Simulation summary

When interstitial C in AlSb (F-43m) is calculated with DD-RSH-CAM (remark: a lower state may be missing; this method missed its lab check), the upper limit of the stable charge-state range is 1 e and the q_min (lowest stable charge state) is -2 e.

We ran r2SCAN with HSE06 band edges on the point defect Mg_i in ferroelectric lithium metaniobate (R3c) (remark: a lower state may be missing; the guest may have taken a host atom's site; a further charge may be stable) and found that its upper limit of the stable charge-state range is 2 e.